Simulation summary

Task: estimate the DFT (LDA) result for a 2D sheet of ordered Al0.75Ga0.25Te0.5Se0.25S0.25 (remark: doubtful: it includes the strain energy of another functional's geometry).
Answer: formation energy -0.45 eV per atom

Task: estimate the SevenNet-0 (machine-learned potential) result for a 2D sheet of Nb2NiS5 (#63) (1 layer) (remark: doubtful: it includes the strain energy of another functional's geometry).
Answer: formation energy -0.87 eV per atom

Q: What does DFT-PBE give for Na4Zn2SnGeO8 (P-1)?
A: The formation energy is -1.61 eV per atom.

Task: estimate the DFT-PBE result for TiGeSi (#43) (remark: doubtful: it includes the strain energy of another functional's geometry).
Answer: formation energy -0.42 eV per atom

Task: estimate the DFT-PBEsol result for ordered Sn0.5Si1.5GeC (#160).
Answer: formation energy 0.38 eV per atom

Q: What does DFT-PBEsol give for In4B2As5P (P1)?
A: The formation energy is 0.01 eV per atom.

Task: estimate the DFT-PBE result for NbAs2 (C2/m).
Answer: formation energy -0.53 eV per atom

Task: estimate the SevenNet-l3i5 (machine-learned potential) result for CdZnSeTe (P3m1).
Answer: formation energy -0.50 eV per atom

Q: What does DFT-PBEsol give for AlZnPt5Pd (#24)?
A: The formation energy is -0.51 eV per atom.

Task: estimate the PBE+D3(BJ) result for a 2D sheet of 4H(b)-tantalum diselenide (1 layer).
Answer: formation energy -0.67 eV per atom

Task: estimate the DFT-PBEsol result for ordered W0.5Mo0.5Se2 (#51) (remark: doubtful: it includes the strain energy of another functional's geometry).
Answer: formation energy -0.66 eV per atom

Task: estimate the DFT-PBE result for Ga4As3P (P-43m).
Answer: formation energy -0.36 eV per atom